Calculated properties

When La3ScAl4O12 (Im-3m, no. 229) is calculated with HSE06 (remark: doubtful: it includes the strain energy of another functional's geometry), the energy of mixing from LaAlO3 and ScAlO3 in the Pm-3m structure is 12.37 meV/atom.